Calculated properties

Co(0001)–La₂SiO₅(100) interface by r2SCAN+rVV10 (remark: this method failed a lab check: a work of adhesion's change between two substrates) → ideal work of separation 1.13 J/m2, effective work of adhesion min(W_sep, 2γ_metal) 1.13 J/m2, contact angle θ 124 °
Ir(111)–MgAl₂O₄(001) interface by r2SCAN+rVV10 (remark: this method failed a lab check: a work of adhesion's change between two substrates) → ideal work of separation 0.80 J/m2, effective work of adhesion min(W_sep, 2γ_metal) 0.80 J/m2, contact angle θ 136 °
film of perovskite Ti₃AlN(110) on cubic VFeSb(110) by r2SCAN+rVV10 → closest atomic contact across the interface 2.25 Å, interface dipole potential step ΔV -0.66 eV
Cl_i at the CoSi₂(001)/Si₀.₅Ge₀.₅(001) interface, 0.81×10¹⁴ atoms/cm² by r²SCAN (remark: an idealized interface; this method failed its lab check) → ΔφBn, doped minus clean interface -0.01 eV
film of BaGe on α-Ga₂O₃(0001) by r²SCAN → areal energy density of the interface -1.92 J/m2
film of hexagonal MoTe₂(0001) on rhombohedral AlF₃(0001) by r2SCAN+rVV10 → ideal work of separation 0.17 J/m2, closest atomic contact across the interface 3.15 Å, interface dipole potential step ΔV -0.14 eV
film of Rh₃Te₂ on ZnO(0001) by r²SCAN → areal energy density of the interface 1.17 J/m2
film of tetragonal MgF₂(100) on α-Ta(100) by r2SCAN+rVV10 (remark: this method missed its lab check) → clamped-ion relative permittivity of the film in the thickness direction 1.96
film of YPd₃ on Si(111) by r²SCAN → areal energy density of the interface 0.39 J/m2
P-3m1 CaMg2Sb2(0001) on R-3 ScCl3(0001) by r2SCAN+rVV10 → ideal work of separation 0.21 J/m2, closest atomic contact across the interface 2.78 Å, interface dipole potential step ΔV -0.15 eV
CoAl(110)–TiO2-terminated SrTiO₃(001) interface by r2SCAN+rVV10 (remark: this method failed a lab check: a work of adhesion's change between two substrates) → ideal work of separation 1.50 J/m2, effective work of adhesion min(W_sep, 2γ_metal) 1.50 J/m2, contact angle θ 116 °
film of cubic CdS(110) on palmierite-type Ba₃P₂O₈(011̄5) by r2SCAN+rVV10 → ideal work of separation 0.55 J/m2, closest atomic contact across the interface 2.27 Å, interface dipole potential step ΔV 0.96 eV
film of body-centered cubic V(110) on t-HfO₂(100) by r2SCAN+rVV10 → closest atomic contact across the interface 1.94 Å, interface dipole potential step ΔV 2.98 eV
film of tetragonal LaOF(001) on hexagonal Ti(101̄0) by r2SCAN+rVV10 (remark: this method missed its lab check) → out-of-plane static permittivity of the film's bulk crystal 10.7, bulk ε∞ of the film material along the surface normal 3.15
crystalline Nb₃MoC₄ on top of amorphous Al₂O₃, interfacial oxygen 2 nm⁻² by r2SCAN with HSE06 band edges (remark: a learned potential made the glass; doubtful) → φBp 3.136 eV
film of CoSi₂ on Si(110), with Li segregated at the interface by r2SCAN with HSE06 band edges (remark: this method failed its lab check) → φBn 0.43 eV, φBp 0.69 eV
film of Gd₃Si₅ on Si(100), with Mo segregated at the interface by r2SCAN with HSE06 band edges (remark: this method failed its lab check; 4f levels left out) → φBn 0.47 eV, φBp 0.64 eV
film of rhombohedral Bi₄Se₃(0001) on tetragonal NbRu(101) by r2SCAN+rVV10 → ideal work of separation 2.33 J/m2, closest atomic contact across the interface 2.44 Å, Φ(Bi₄Se₃) − Φ(NbRu) 0.57 eV
film of Ni₂Ga₃ on 6H-SiC(0001) by r²SCAN → areal energy density of the interface 2.10 J/m2
film of L12-ordered CuAu₃(111) on cubic Si(111) by r2SCAN+rVV10 → closest atomic contact across the interface 2.38 Å
film of orthorhombic Nb₃B₄(001) on cubic CsBr(110) by r2SCAN+rVV10 → closest atomic contact across the interface 2.91 Å, interface dipole potential step ΔV 2.83 eV
amorphous Sc₀.₅Si₀.₅O₁.₀₇N₀.₄₆ on AlGaAs₂ by dielectric-dependent PBE0 (remark: a learned potential made the glass; this method failed its lab check) → theoretical energy gap of the insulator 5.622 eV
PtZn on top of amorphous HfO₂ by r²SCAN (remark: a learned potential made the glass) → metal work function after separation from the dielectric 4.326 eV, ideal work of separation with unrelaxed surfaces 1.501 J/m2
Pmmn Cu3Sn(100) on F-43m AlSb(110) by r2SCAN+rVV10 (remark: this method failed a lab check: work of separation) → ideal work of separation 1.19 J/m2
Cr(110)–PbF₂(110) interface by r2SCAN+rVV10 with HSE06 band edges → φBn 2.12 eV
largely disordered LuTi on top of amorphous HfO₂, interfacial oxygen 2 nm⁻² by r2SCAN with HSE06 band edges (remark: a learned potential made the glass; doubtful) → φBp 4.556 eV
film of pyroxene-type BiGaO₃(100) on orthorhombic Si₂N₂O(110) by r2SCAN+rVV10 → ideal work of separation 2.44 J/m2, closest atomic contact across the interface 1.62 Å, interface dipole potential step ΔV -1.22 eV
cubic CoAl(110)/cubic Sc₂O₃(110) Schottky contact by r2SCAN+rVV10 with HSE06 band edges (remark: this method failed a lab check: a barrier's change between two metals on one substrate) → φBn 1.62 eV, φBp 4.06 eV
film of hexagonal TaSi₂(101̄0) on cubic SrSe(100) by r2SCAN+rVV10 (remark: this method failed a lab check: work of separation) → ideal work of separation 1.00 J/m2
HgₓMg₁₋ₓSe (x = 0.6875)/Hg₀.₂₅Cd₀.₇₅S₀.₁₂₅Se₀.₈₇₅ heterojunction, strained to GaSb (001) by HSE06 with spin–orbit coupling → conduction band offset ΔEc (positive if lower in Hg₀.₆₈₇₅Mg₀.₃₁₂₅Se) 0.175 eV, valence band offset ΔEv (positive if lower in Hg₀.₂₅Cd₀.₇₅S₀.₁₂₅Se₀.₈₇₅) 0.088 eV, theoretical bandgap of Hg₀.₆₈₇₅Mg₀.₃₁₂₅Se 0.707 eV, theoretical bandgap of Hg₀.₂₅Cd₀.₇₅S₀.₁₂₅Se₀.₈₇₅ 0.970 eV
Cr(110)–ZrSiO₄(101) interface by r2SCAN+rVV10 (remark: this method failed a lab check: a work of adhesion's change between two substrates) → ideal work of separation 1.47 J/m2, effective work of adhesion min(W_sep, 2γ_metal) 1.47 J/m2, contact angle θ 122 °
crystalline Ti₃AlN₄ on top of amorphous Al₂O₃, interfacial oxygen 7 nm⁻² by r2SCAN with HSE06 band edges (remark: a learned potential made the glass; doubtful) → φBp 2.76 eV